Within hybrid DFT (HSE06), C$_{28}$H$_{26}$Cu$_{2}$N$_{6}$S$_{4}$ (P$\bar{1}$) is found to have a calculated direct band gap of 1.68 eV and a calculated energy gap including spin-orbit interaction of 1.66 eV.
MnAsO4 (Cc) was studied in hybrid DFT (HSE06), where its calculated direct band gap equals 2.92 eV.
NbV$_{5}$(PO$_{4}$)$_{6}$ (P1) was studied in r2SCAN+U, where its calculated direct band gap equals 1.01 eV.
Within hybrid DFT (HSE06), CuCdSnO$_{4}$ (copper cadmium tin oxide) (Imma) is found to have a calculated direct band gap of 2.52 eV and a calculated energy gap including spin-orbit interaction of 2.52 eV.